Calculated properties

[rev-vdW-DF2] GaSe/ZrSSe van der Waals heterostructure with GaSe below and ZrSSe above, AbbA CbA stacked, ZrSSe sequence S-Zr-Se from the bottom, sites labeled bottom to top, uppercase for anions and lowercase for cations, strained to the same lattice parameter (remark: not checked against measurements; sensitive to the choice of valence shells): relative stacking energy (AbbA BaC set to zero) = -16.80 meV per unit cell, interlayer distance between facing atomic planes = 3.039 Å
[optB86b-vdW] antiparallel bilayer of MgCl2 on GaS midway between AbbA BaC and AbbA CbA stacking, sites labeled bottom to top, uppercase for anions and lowercase for cations, strained to the same lattice parameter (remark: not checked against measurements): relative stacking energy (AbbA BaC set to zero) = 10.55 meV per unit cell, interlayer distance between facing atomic planes = 3.235 Å, electrostatic potential difference (vacuum above minus vacuum below) = 95.3 mV